Relaxed structures from a DFT study of interstitial O near the interface of amorphous HfO2 on amorphous SiO2

They can include metastable forms and reference structures, such as a clean host or a free molecule. Learned potentials proposed many of the starting structures, and made any amorphous part.

A periodic cell (Hf40O151Si35, charge +2), relaxed in r2SCAN:
226
Lattice="11 0 0 0 11 0 0 0 24.3671" pbc="T T T"
Hf 3.462 10.726 0.182
Si 8.005 2.367 0.308
O 6.94 3.611 0.316
Hf 8.017 7.221 0.327
O 1.202 3.23 0.603
Hf 4.484 7.458 0.711
O 1.087 8.59 0.917
O 6.371 8.32 1.014
O 7.101 1.224 1.081
O 9.339 2.756 1.176
Hf 10.619 4.537 1.165
O 1.848 0.194 1.432
O 9.009 8.614 1.447
O 8.715 5.744 1.554
Hf 7.365 10.116 1.623
Hf 10.995 10.476 1.603
O 3.865 9.302 1.702
O 4.163 0.918 1.801
Hf 2.421 2.126 2.038
O 9.124 0.07 2.133
O 0.708 5.805 2.252
O 3.572 6.697 2.342
O 4.203 3.393 2.537
Hf 5.724 1.972 2.753
O 0.209 1.272 2.947
Hf 1.621 7.601 3.04
O 5.911 10.825 2.999
O 7.455 2.991 3.089
O 0.203 9.155 3.128
Hf 9.28 1.853 3.198
O 9.888 4.088 3.265
O 1.53 3.377 3.427
Hf 7.968 4.932 3.351
O 7.538 9.095 3.408
Hf 3.798 10.407 3.395
Hf 9.36 8.288 3.483
O 6.062 5.537 3.648
Hf 4.088 5.152 3.656
O 2.682 1.025 3.885
Hf 0.457 4.97 4.308
O 2.834 8.714 4.26
O 8.198 0.566 4.426
O 8.419 6.669 4.41
O 10.967 7.061 4.352
O 2.268 5.955 4.501
O 5.468 1.71 4.688
Hf 6.669 10.117 4.927
Hf 1.201 1.866 4.975
O 10.072 2.263 5.186
O 4.667 10.181 5.19
O 3.926 3.878 5.287
O 9.348 9.075 5.376
O 7.718 4.432 5.501
O 4.517 6.284 5.55
O 6.164 8.175 5.5
O 0.352 0.098 5.725
O 1.363 3.841 5.794
Hf 6.59 6.227 5.792
O 10.275 5.249 6.02
Hf 9.264 0.279 6.113
Hf 4.122 8.373 6.082
Hf 9.911 7.255 6.223
Hf 4.5 2.21 6.344
O 2.483 1.624 6.608
Hf 9.179 3.569 6.613
Hf 2.85 5.154 6.571
O 7.349 10.613 6.758
O 8.134 6.809 7.085
O 0.552 7.996 7.104
O 8.434 1.802 7.162
O 2.821 9.715 7.316
Hf 0.862 10.034 7.313
O 3.212 7.017 7.422
O 4.943 0.553 7.521
O 5.978 2.878 7.593
O 9.836 10.286 7.808
O 0.07 3.077 7.903
O 3.497 3.679 7.905
O 5.103 8.736 7.862
O 1.337 5.467 7.996
O 5.921 5.776 8.001
Hf 6.816 0.986 8.255
Hf 1.892 2.233 8.499
O 8.862 4.228 8.505
O 0.907 0.492 8.719
Hf 1.736 7.369 8.775
Hf 4.08 10.324 8.942
Hf 7.876 6.051 8.963
Hf 5.174 3.999 9.233
Hf 10.889 4.629 9.232
O 9.886 6.497 9.201
Hf 4.955 7.355 9.319
O 3.397 1.265 9.48
O 0.512 8.928 9.529
O 8.502 1.146 9.648
O 3.238 8.471 9.628
O 6.126 10.437 9.579
O 6.983 7.606 9.776
Hf 10.106 10.825 9.775
O 3.851 5.761 9.867
O 6.034 2.203 10.038
O 1.436 3.491 10.236
O 6.913 4.655 10.176
O 1.122 6.223 10.464
Hf 8.035 2.947 10.564
O 9.12 9.242 10.64
O 9.919 3.688 10.87
Hf 10.496 7.681 10.874
O 4.049 3.617 10.98
Hf 7.101 9.336 10.992
O 10.899 0.863 11.195
O 5.152 8.314 11.263
O 3.927 10.567 11.261
Hf 4.245 1.647 11.405
Hf 2.642 5.031 11.418
O 9.089 6.58 11.838
Hf 0.329 2.597 11.916
O 7.445 10.926 12.06
Si 4.252 9.299 12.218
O 2.439 1.905 12.363
O 7.909 2.475 12.421
O 0.485 7.935 12.523
O 5.511 1.538 12.886
O 3.539 5.945 12.891
O 7.341 8.147 12.868
Si 7.09 1.188 12.997
O 1.076 4.34 12.965
O 3.056 8.717 13.127
Si 8.5 7.026 13.258
O 5.371 9.733 13.351
O 0.375 1.894 13.789
Si 1.922 1.469 13.885
O 7.763 5.88 14.114
Si 0.168 7.656 14.079
Si 6.282 8.611 14.077
O 2.138 10.91 14.071
O 9.671 4.185 14.222
O 9.552 7.818 14.205
Si 4.336 6.069 14.284
O 5.424 7.29 14.347
Si 0.265 4.601 14.412
O 7.607 0.857 14.484
Si 2.435 9.398 14.482
O 5.026 4.623 14.553
O 0.5 6.18 14.601
O 2.791 2.305 14.935
O 1.058 8.692 14.935
Si 8.415 4.768 15.109
O 7.253 9.259 15.182
O 3.414 6.388 15.595
O 7.188 3.864 15.716
O 3.481 9.385 15.722
Si 7.605 10.793 15.677
O 0.662 3.943 15.829
Si 5.569 4.01 15.962
O 4.865 2.61 16.4
O 9.152 5.442 16.38
Si 3.316 2.13 16.459
O 8.983 10.948 16.518
O 6.342 0.104 16.616
O 2.996 0.621 16.908
O 0.126 1.554 16.919
O 5.066 5.049 17.129
Si 4.1 6.366 17.07
Si 0.76 3.054 17.173
Si 3.297 10.073 17.192
O 5.116 7.612 17.342
O 2.363 3.001 17.449
Si 9.877 0.765 17.602
Si 8.789 5.82 17.901
O 7.49 6.734 17.874
O 2.224 9.171 18.001
Si 6.065 10.541 18.087
O 2.939 6.555 18.186
O 4.534 10.129 18.21
O 9.012 1.911 18.387
Si 6.328 7.664 18.42
O 10.976 3.628 18.492
O 6.885 9.192 18.494
O 10.009 6.628 18.555
O 10.372 10.715 18.741
O 8.49 4.481 18.757
O 6.464 0.752 19.048
Si 2.445 7.897 18.984
Si 9.503 3.279 19.116
O 1.081 7.616 19.74
O 5.832 7.085 19.86
Si 10.538 7.275 19.919
O 3.513 8.245 20.166
Si 9.89 10.248 20.214
O 9.734 8.641 20.275
Si 7.053 0.634 20.521
O 8.509 10.97 20.617
O 9.437 3.109 20.748
Si 4.625 7.347 20.907
O 7.019 2.121 21.127
O 10.41 6.211 21.148
O 6.05 10.612 21.278
O 10.96 10.728 21.335
O 3.938 6.003 21.49
Si 8.205 2.99 21.796
O 5.292 8.2 22.149
O 7.608 4.429 22.296
Si 5.924 9.634 22.508
O 0.92 1.757 22.695
O 2.447 4.004 22.67
Si 10.564 6.55 22.719
Si 0.422 0.209 22.782
Si 3.713 5.042 22.79
O 0.867 7.556 22.828
O 5.044 4.11 22.907
O 8.571 2.169 23.167
O 9.238 7.31 23.202
O 7.44 9.143 23.154
O 1.733 10.203 23.177
Si 1.909 2.741 23.523
Si 6.47 4.589 23.462
O 10.712 5.277 23.722
O 5.228 10.41 23.719
O 3.257 8.531 23.833
Si 1.642 8.587 23.76
O 7.857 10.283 23.827
O 10.481 10.904 24.042
O 3.6 5.938 24.114
O 6.381 6.091 24.086
O 3.073 1.807 24.161

A periodic cell (Hf40O151Si35, charge +2), relaxed in r2SCAN:
226
Lattice="11 0 0 0 11 0 0 0 24.3671" pbc="T T T"
Si 7.865 2.269 0.088
O 7.021 3.643 0.076
Hf 8.068 7.415 0.149
Hf 3.313 10.816 0.208
O 1.71 3.127 0.41
O 9.758 3.825 0.475
O 0.818 8.765 0.463
O 6.975 1.185 0.898
Hf 4.301 7.616 0.885
O 9.266 2.624 1.046
Hf 0.517 4.709 1.053
O 1.572 0.43 1.232
O 6.195 8.106 1.214
Hf 10.779 10.37 1.209
O 9.063 8.944 1.265
Hf 7.2 10.077 1.438
O 3.96 0.936 1.869
O 8.516 6.451 1.946
O 9.133 0.346 2.008
O 3.324 9.266 1.974
Hf 2.257 2.169 2.226
O 0.515 6.298 2.267
O 3.406 6.722 2.454
O 4.207 3.35 2.566
Hf 5.68 1.959 2.737
O 1.688 4.115 2.788
O 0.131 9.193 2.927
O 7.43 3.007 2.951
O 5.825 10.772 2.953
O 0.336 1.853 3.144
Hf 9.255 1.977 3.243
Hf 1.653 7.812 3.206
Hf 9.3 8.101 3.194
O 7.578 9.094 3.212
O 9.784 4.16 3.276
Hf 7.89 5.05 3.304
Hf 3.745 10.493 3.546
Hf 3.917 5.097 3.64
O 5.931 5.437 3.695
O 2.572 1.081 4.04
Hf 0.323 5.145 4.23
O 8.143 0.576 4.358
O 10.865 7.215 4.436
O 8.311 6.662 4.516
O 5.327 1.73 4.644
O 2.143 6.082 4.618
O 2.728 8.868 4.556
Hf 6.735 9.96 4.841
Hf 1.015 1.804 5.16
O 4.745 10.162 5.241
O 9.928 2.196 5.279
O 3.754 3.865 5.288
O 9.069 9.109 5.304
O 1.218 3.819 5.52
O 7.639 4.386 5.495
O 6.104 8.092 5.458
O 4.416 6.251 5.595
O 0.227 0.032 5.8
Hf 6.485 6.142 5.802
O 10.182 5.294 6.01
Hf 9.13 0.271 6.127
Hf 4.09 8.361 6.134
Hf 9.713 7.345 6.174
Hf 4.38 2.212 6.338
Hf 2.689 5.179 6.54
Hf 9.114 3.598 6.625
O 2.383 1.63 6.695
O 7.217 10.629 6.714
O 8.011 6.766 7.125
O 0.387 7.995 7.143
O 8.311 1.815 7.185
O 2.709 9.715 7.404
Hf 0.744 9.994 7.422
O 4.835 0.563 7.547
O 3.129 7.003 7.46
O 5.847 2.885 7.58
O 9.686 10.287 7.846
O 0.005 3.085 7.905
O 3.37 3.697 7.916
O 5.038 8.743 7.907
O 1.217 5.469 7.992
O 5.809 5.756 8.052
Hf 6.717 1 8.26
O 8.777 4.224 8.525
Hf 1.793 2.249 8.564
O 0.756 0.519 8.783
Hf 1.64 7.359 8.79
Hf 7.783 6.039 8.997
Hf 3.995 10.291 8.977
Hf 5.052 4.016 9.236
Hf 10.793 4.63 9.25
O 9.779 6.478 9.288
Hf 4.875 7.339 9.343
O 3.304 1.236 9.487
O 0.421 8.94 9.545
O 6.077 10.44 9.598
O 8.389 1.171 9.675
O 3.153 8.443 9.674
O 6.909 7.61 9.802
Hf 9.975 10.865 9.818
O 3.773 5.755 9.914
O 5.923 2.206 10.032
O 6.806 4.647 10.206
O 1.332 3.503 10.27
O 1.048 6.232 10.486
Hf 7.927 2.96 10.606
O 9.033 9.26 10.681
O 9.811 3.702 10.904
Hf 10.399 7.684 10.906
O 3.938 3.609 10.998
Hf 7.018 9.333 11.031
O 3.866 10.553 11.242
O 10.743 0.877 11.271
O 5.095 8.297 11.278
Hf 4.161 1.645 11.399
Hf 2.568 5.049 11.473
Hf 0.228 2.618 11.939
O 8.967 6.64 11.896
O 7.34 10.926 12.125
Si 4.158 9.275 12.196
O 2.328 1.861 12.32
O 7.793 2.478 12.461
O 0.363 7.895 12.573
O 5.395 1.542 12.9
Si 6.97 1.198 13.048
O 1.043 4.343 12.973
O 3.485 5.903 12.979
O 7.265 8.211 12.984
O 2.915 8.674 13.016
Si 8.4 7.054 13.334
O 5.229 9.733 13.36
Si 1.848 1.421 13.848
O 0.322 1.923 13.818
O 1.973 10.85 13.994
Si 0.069 7.618 14.132
O 9.663 4.166 14.235
O 7.719 5.861 14.171
Si 6.155 8.668 14.151
O 9.464 7.803 14.304
Si 0.255 4.572 14.436
Si 4.322 6.033 14.354
O 5.35 7.306 14.386
Si 2.313 9.344 14.383
O 7.411 0.907 14.567
O 5.077 4.61 14.571
O 0.45 6.152 14.649
O 2.822 2.173 14.867
O 0.979 8.655 14.954
Si 8.419 4.749 15.135
O 7.027 9.385 15.303
O 3.437 9.309 15.538
O 7.234 3.796 15.721
O 3.458 6.282 15.717
Si 7.657 10.854 15.747
O 0.713 3.876 15.811
Si 5.619 3.913 15.942
O 4.967 2.458 16.25
O 9.213 10.91 16.213
Si 3.418 2.012 16.364
O 9.16 5.411 16.407
O 3.13 0.521 16.876
O 0.326 1.416 16.851
Si 3.388 9.951 17.024
O 6.84 0.297 17.059
Si 0.907 2.936 17.111
O 5.079 4.833 17.185
Si 4.204 6.211 17.166
O 2.513 2.927 17.349
Si 10.018 0.631 17.434
O 5.323 7.366 17.381
O 4.786 9.827 17.744
O 2.358 9.103 17.925
Si 8.919 5.681 17.977
O 9.169 1.778 18.236
O 7.583 6.501 18.166
Si 6.197 10.372 18.196
O 3.111 6.509 18.321
O 0.17 3.466 18.457
Si 6.453 7.533 18.535
O 7.067 9.034 18.492
O 10.152 6.53 18.55
O 10.341 10.51 18.564
O 8.707 4.301 18.782
Si 2.583 7.905 18.999
Si 9.707 3.076 19.055
O 5.994 0.237 19.522
O 1.19 7.616 19.681
Si 10.669 7.217 19.904
O 5.896 7.173 20.016
Si 9.892 10.177 20.088
O 3.615 8.416 20.158
O 9.847 8.57 20.282
O 8.438 10.777 20.468
Si 7.031 0.531 20.7
O 9.713 2.83 20.675
O 7.213 2.128 20.774
Si 4.71 7.602 21.027
O 10.562 6.145 21.132
O 10.968 10.883 21.083
Si 8.389 2.849 21.606
O 3.951 6.318 21.649
O 6.341 0.025 22.067
O 7.934 4.331 22.054
O 5.383 8.533 22.197
O 1.033 7.76 22.41
Si 0.481 0.367 22.522
O 1.081 1.882 22.488
O 2.802 4.021 22.587
O 5.324 4.302 22.585
Si 10.924 6.57 22.652
Si 3.963 5.16 22.787
O 1.784 10.357 22.919
O 8.499 1.974 23.004
Si 6.108 9.744 22.985
Si 6.78 4.643 23.153
Si 2.284 2.653 23.274
O 9.606 7.081 23.401
Si 1.635 8.775 23.459
O 3.409 1.545 23.609
O 0.613 5.493 23.648
O 10.457 0.069 23.719
O 6.843 6.146 23.66
O 7.497 9.31 23.72
O 3.207 8.659 23.852
O 3.938 5.926 24.223
O 5.277 10.236 24.321

A periodic cell (Hf40O151Si35), relaxed in r2SCAN:
226
Lattice="11 0 0 0 11 0 0 0 24.3671" pbc="T T T"
O 7.107 3.665 0.088
Hf 8.039 7.337 0.115
Si 8.018 2.295 0.244
Hf 3.275 10.727 0.275
O 0.89 8.63 0.395
O 1.169 3.239 0.533
O 8.966 0.238 0.678
Hf 4.33 7.541 0.927
O 6.881 1.324 1.011
Hf 10.741 10.152 1.026
Hf 10.588 4.631 1.15
O 1.455 0.26 1.185
O 9.301 2.808 1.167
O 6.234 8.015 1.244
O 9.023 8.73 1.371
Hf 7.179 10.067 1.427
O 8.716 5.833 1.476
O 3.896 0.858 1.902
O 3.373 9.255 1.884
O 8.944 0.193 2.148
Hf 2.139 2.079 2.079
O 0.635 5.891 2.282
O 4.194 3.369 2.495
O 3.414 6.682 2.486
Hf 5.643 1.958 2.694
O 0.194 9.097 2.837
O 5.782 10.775 2.919
O 0.202 1.641 3.021
O 7.357 3.05 3.032
Hf 9.265 2.05 3.225
Hf 7.857 5.021 3.206
Hf 1.639 7.655 3.21
O 9.804 4.187 3.272
O 7.546 9.173 3.277
O 1.671 3.589 3.408
Hf 9.341 8.315 3.41
Hf 3.689 10.454 3.527
O 5.935 5.508 3.633
Hf 3.945 5.029 3.665
O 2.515 1.005 3.944
Hf 0.4 5.038 4.345
O 8.338 6.698 4.313
O 8.218 0.625 4.357
O 10.922 7.149 4.412
O 2.716 8.786 4.487
O 2.19 6.025 4.623
O 5.378 1.668 4.653
Hf 6.662 10.13 4.831
Hf 1.124 2.023 5.013
O 9.998 2.384 5.232
O 4.67 10.19 5.234
O 3.89 3.896 5.345
O 9.29 9.125 5.294
O 6.146 8.199 5.43
O 7.636 4.463 5.458
O 4.472 6.312 5.602
O 0.278 0.206 5.698
Hf 6.522 6.244 5.706
O 1.276 3.912 5.832
O 10.18 5.336 6.043
Hf 9.195 0.368 6.099
Hf 4.119 8.383 6.14
Hf 9.829 7.336 6.227
Hf 4.462 2.2 6.342
O 2.435 1.657 6.626
Hf 9.069 3.664 6.607
Hf 2.765 5.183 6.606
O 7.291 10.675 6.681
O 8.047 6.826 7.064
O 0.462 8.064 7.137
O 8.368 1.861 7.167
Hf 0.825 10.109 7.237
O 2.77 9.731 7.36
O 4.888 0.571 7.545
O 3.156 7.045 7.476
O 5.92 2.903 7.59
O 9.793 10.312 7.765
O 5.085 8.758 7.893
O 0.001 3.081 8.012
O 3.42 3.708 7.953
O 1.258 5.53 8.043
O 5.838 5.786 8.059
Hf 6.764 0.997 8.238
Hf 1.826 2.271 8.503
O 8.792 4.264 8.519
O 0.865 0.493 8.691
Hf 1.664 7.437 8.802
Hf 7.79 6.064 8.952
Hf 4.023 10.346 8.952
Hf 5.114 4.022 9.237
Hf 10.825 4.653 9.249
O 9.792 6.521 9.257
Hf 4.898 7.376 9.332
O 3.315 1.274 9.497
O 0.425 8.967 9.596
O 6.096 10.459 9.597
O 8.434 1.139 9.652
O 3.185 8.496 9.674
Hf 10.082 10.817 9.739
O 6.934 7.617 9.811
O 3.804 5.787 9.916
O 5.968 2.216 10.039
O 6.865 4.655 10.197
O 1.387 3.548 10.277
O 1.071 6.291 10.511
Hf 7.974 2.939 10.574
O 9.052 9.278 10.658
O 9.841 3.717 10.906
Hf 10.413 7.697 10.906
O 3.988 3.639 11.004
Hf 7.047 9.366 11.002
O 10.827 0.909 11.154
O 5.122 8.322 11.288
O 3.887 10.578 11.257
Hf 4.177 1.668 11.378
Hf 2.594 5.07 11.436
Hf 0.271 2.624 11.9
O 9.002 6.637 11.921
Si 4.176 9.297 12.197
O 7.347 10.905 12.168
O 2.363 1.872 12.333
O 7.828 2.459 12.437
O 0.351 7.968 12.59
O 5.408 1.567 12.891
Si 6.974 1.205 13.037
O 1.061 4.354 12.965
O 3.503 5.919 12.969
O 7.274 8.205 12.979
O 2.936 8.687 13.029
Si 8.415 7.061 13.341
O 5.223 9.739 13.393
Si 1.848 1.422 13.84
O 0.326 1.919 13.782
O 1.977 10.851 14.015
Si 0.068 7.643 14.136
Si 6.169 8.668 14.139
O 9.672 4.156 14.23
O 7.732 5.864 14.179
Si 4.335 6.035 14.338
O 9.463 7.819 14.33
Si 0.264 4.58 14.409
O 5.371 7.303 14.405
Si 2.33 9.348 14.395
O 7.373 0.94 14.579
O 5.078 4.602 14.559
O 0.434 6.163 14.628
O 2.805 2.162 14.889
O 1.002 8.649 14.977
Si 8.425 4.733 15.12
O 7.047 9.387 15.291
O 3.442 9.314 15.571
O 7.232 3.781 15.704
O 3.461 6.272 15.701
Si 7.653 10.865 15.724
O 0.73 3.911 15.803
Si 5.616 3.896 15.924
O 9.216 10.966 16.159
O 4.959 2.445 16.254
Si 3.407 1.998 16.377
O 9.164 5.372 16.406
O 0.322 1.458 16.822
O 3.108 0.513 16.916
O 6.862 0.255 17.069
Si 0.911 2.97 17.1
Si 3.388 9.942 17.061
O 5.087 4.825 17.167
Si 4.193 6.189 17.152
Si 10.019 0.661 17.392
O 2.514 2.934 17.359
O 5.274 7.37 17.411
O 4.776 9.86 17.809
Si 8.905 5.669 17.964
O 2.375 9.059 17.96
O 7.549 6.466 18.117
Si 6.22 10.346 18.216
O 9.193 1.783 18.257
O 3.081 6.438 18.299
O 0.174 3.485 18.457
O 10.124 6.556 18.508
Si 6.425 7.486 18.545
O 7.048 8.985 18.527
O 10.348 10.491 18.462
O 8.715 4.305 18.8
Si 2.585 7.83 19.006
Si 9.72 3.086 19.082
O 6.1 0.232 19.533
O 1.198 7.523 19.699
Si 10.652 7.202 19.878
O 5.89 7.071 20.021
Si 9.999 10.195 20.019
O 3.612 8.303 20.178
O 9.913 8.599 20.239
O 8.576 10.809 20.48
Si 7.137 0.5 20.718
O 9.741 2.854 20.702
O 7.279 2.091 20.837
O 0.198 10.895 20.874
O 10.434 6.143 21.093
Si 4.718 7.506 21.055
Si 8.433 2.841 21.677
O 3.976 6.229 21.716
O 7.88 4.315 22.032
O 6.426 10.959 22.052
O 5.391 8.505 22.156
Si 0.634 0.222 22.391
O 1.079 1.791 22.543
O 1.098 7.444 22.501
Si 10.697 6.557 22.642
O 5.253 4.17 22.674
O 2.635 4.064 22.786
O 1.956 10.215 22.801
Si 3.926 5.085 22.883
Si 6.108 9.7 22.972
O 8.602 2.031 23.092
Si 6.738 4.585 23.164
O 9.488 7.446 23.186
Si 1.719 8.61 23.393
O 10.588 10.654 23.425
Si 1.987 2.758 23.509
O 6.785 6.134 23.55
O 10.814 5.322 23.692
O 7.448 9.239 23.747
O 3.272 8.517 23.831
O 3.097 1.764 24.148
O 3.982 5.854 24.301
O 5.247 10.259 24.261

A periodic cell (Hf40O151Si35, charge +1, net moment 1 μB), relaxed in r2SCAN:
226
Lattice="11 0 0 0 11 0 0 0 24.3671" pbc="T T T"
O 7.021 3.715 0.084
Si 7.951 2.384 0.206
Hf 8.057 7.336 0.193
Hf 3.34 10.803 0.218
O 1.234 3.228 0.522
O 0.73 8.856 0.464
O 6.971 1.271 0.936
Hf 4.325 7.651 0.915
O 1.589 0.315 1.132
O 9.287 2.792 1.085
Hf 10.587 4.602 1.157
O 6.243 8.007 1.257
O 8.731 5.793 1.505
O 9.035 8.675 1.473
Hf 7.239 10.065 1.515
Hf 10.827 10.387 1.531
O 8.987 0.155 1.922
O 3.947 0.888 1.871
O 3.386 9.295 1.889
Hf 2.186 2.083 2.087
O 0.651 5.842 2.293
O 4.123 3.369 2.526
O 3.452 6.71 2.479
Hf 5.626 1.952 2.701
O 0.124 1.271 2.879
O 5.809 10.78 2.932
O 7.355 2.992 2.99
O 0.224 9.121 3.017
Hf 9.22 1.87 3.124
O 9.805 4.087 3.243
Hf 7.896 4.945 3.244
Hf 1.666 7.583 3.279
O 7.536 9.132 3.339
O 1.434 3.393 3.411
Hf 9.313 8.239 3.462
Hf 3.72 10.444 3.527
O 5.983 5.489 3.646
Hf 4.027 5.082 3.686
O 2.495 0.965 3.909
O 8.347 6.642 4.347
O 8.186 0.565 4.359
Hf 0.371 4.954 4.351
O 10.928 7.08 4.429
O 2.761 8.742 4.49
O 5.326 1.668 4.628
O 2.195 5.947 4.583
Hf 6.656 10.089 4.881
Hf 1.121 1.938 5.046
O 10.011 2.294 5.169
O 4.674 10.168 5.246
O 3.881 3.868 5.314
O 9.296 9.068 5.339
O 7.655 4.407 5.455
O 6.15 8.153 5.466
O 4.479 6.272 5.583
O 0.297 0.128 5.732
O 1.286 3.859 5.825
Hf 6.545 6.199 5.75
O 10.182 5.275 6.047
Hf 9.211 0.297 6.092
Hf 4.129 8.354 6.161
Hf 9.857 7.279 6.263
Hf 4.459 2.198 6.362
O 2.434 1.631 6.628
Hf 9.095 3.586 6.605
Hf 2.765 5.138 6.601
O 7.3 10.627 6.707
O 8.063 6.795 7.078
O 0.493 8.011 7.146
O 8.387 1.8 7.154
Hf 0.827 10.052 7.304
O 2.783 9.713 7.365
O 4.898 0.555 7.54
O 3.159 7.008 7.459
O 5.937 2.887 7.586
O 9.79 10.293 7.79
O 3.44 3.675 7.934
O 5.094 8.735 7.909
O 10.994 3.042 7.992
O 1.272 5.481 8.039
O 5.856 5.768 8.045
Hf 6.773 0.975 8.245
Hf 1.825 2.243 8.523
O 8.789 4.232 8.502
O 0.871 0.475 8.727
Hf 1.692 7.385 8.822
Hf 7.805 6.042 8.967
Hf 4.037 10.328 8.959
Hf 5.122 4.004 9.241
Hf 10.825 4.618 9.24
O 9.811 6.495 9.235
Hf 4.915 7.359 9.353
O 3.332 1.264 9.492
O 0.444 8.933 9.573
O 6.107 10.446 9.601
O 8.44 1.136 9.656
O 3.199 8.472 9.675
O 6.948 7.602 9.816
Hf 10.072 10.821 9.761
O 3.801 5.774 9.914
O 5.974 2.205 10.038
O 6.864 4.645 10.201
O 1.385 3.517 10.27
O 1.076 6.253 10.513
Hf 7.974 2.929 10.584
O 9.067 9.268 10.663
O 9.842 3.71 10.902
Hf 10.418 7.678 10.895
O 3.993 3.63 11.002
Hf 7.059 9.354 11.015
O 10.818 0.899 11.185
O 5.131 8.316 11.294
O 3.889 10.568 11.251
Hf 4.176 1.656 11.386
Hf 2.6 5.054 11.462
Hf 0.267 2.619 11.915
O 8.981 6.638 11.892
Si 4.18 9.292 12.201
O 7.354 10.902 12.168
O 2.363 1.882 12.335
O 7.835 2.455 12.445
O 0.358 7.924 12.574
O 5.413 1.561 12.888
Si 6.98 1.201 13.043
O 1.059 4.353 12.975
O 3.503 5.904 12.998
O 7.275 8.213 12.987
O 2.93 8.684 13.019
Si 8.406 7.052 13.324
O 5.222 9.741 13.396
Si 1.859 1.434 13.849
O 0.334 1.927 13.799
O 1.996 10.863 14.005
Si 0.07 7.628 14.127
O 7.723 5.855 14.161
Si 6.17 8.676 14.151
O 9.677 4.172 14.261
O 9.464 7.795 14.31
Si 0.272 4.582 14.429
Si 4.339 6.04 14.369
O 5.371 7.311 14.409
Si 2.317 9.352 14.38
O 7.378 0.946 14.585
O 5.09 4.614 14.597
O 0.461 6.164 14.646
O 2.817 2.18 14.891
O 0.976 8.67 14.951
Si 8.427 4.762 15.14
O 7.039 9.402 15.306
O 3.414 9.301 15.566
O 7.249 3.806 15.745
O 3.49 6.292 15.747
Si 7.643 10.879 15.741
O 0.728 3.91 15.828
Si 5.631 3.911 15.962
O 9.207 10.961 16.184
O 4.974 2.455 16.268
Si 3.423 2.012 16.378
O 9.151 5.457 16.408
O 0.327 1.451 16.837
O 3.129 0.524 16.907
Si 3.38 9.951 17.043
O 6.85 0.298 17.081
Si 0.923 2.962 17.117
O 5.096 4.825 17.213
Si 4.241 6.215 17.191
Si 10.012 0.673 17.4
O 2.525 2.933 17.369
O 5.377 7.35 17.416
O 4.789 9.821 17.744
Si 8.974 5.717 17.983
O 2.364 9.112 17.981
Si 6.19 10.375 18.206
O 9.18 1.8 18.25
O 3.148 6.523 18.349
O 7.669 6.559 18.256
O 0.196 3.46 18.488
O 10.248 6.543 18.517
O 7.067 9.052 18.537
O 10.338 10.524 18.504
Si 6.483 7.539 18.58
O 8.752 4.336 18.785
Si 2.623 7.908 19.045
Si 9.721 3.095 19.077
O 5.983 0.238 19.538
O 1.253 7.596 19.783
Si 10.71 7.221 19.898
Si 9.888 10.192 20.017
O 5.921 7.166 20.058
O 3.661 8.436 20.193
O 9.912 8.601 20.242
O 8.449 10.773 20.447
Si 7.035 0.513 20.707
O 9.69 2.849 20.7
O 7.212 2.103 20.805
O 10.965 10.967 20.993
O 10.482 6.167 21.115
Si 4.74 7.602 21.07
Si 8.361 2.861 21.642
O 3.948 6.329 21.675
O 7.839 4.338 22.019
O 6.385 10.982 22.08
Si 0.632 0.468 22.328
O 5.414 8.518 22.25
O 1.15 1.979 22.417
O 5.222 4.272 22.647
O 1.04 7.504 22.628
Si 10.67 6.567 22.676
O 2.632 4.193 22.787
O 1.71 10.324 22.834
Si 3.916 5.213 22.855
Si 6.16 9.723 23.032
O 8.511 2.049 23.064
Si 6.707 4.656 23.147
O 9.435 7.431 23.192
Si 2.067 2.853 23.482
Si 1.573 8.731 23.487
O 6.795 6.186 23.563
O 10.528 0.46 23.652
O 10.794 5.317 23.71
O 3.152 8.691 23.847
O 7.519 9.321 23.823
O 10.002 10.208 23.75
O 3.176 1.789 23.996
O 3.964 5.997 24.26
O 5.282 10.225 24.326
